hexagonal Nb2SnB [#194] by phonons alone in PBEsol, at 300 K -> electron mean free path λ (300 K) 8.2 nm
tetragonal CaNiCuP2 [#119] by phonons alone in r2SCAN, at 300 K -> electron mean free path λ (300 K) 13.8 nm
Hf3RuOs2 [P-3m1] by phonons alone in PBEsol, at 300 K -> electron mean free path λ (300 K) 59.0 nm
LiPdGa2 [Fm-3m] by phonons alone in PBEsol, at 300 K -> electron mean free path λ (300 K) 11.7 nm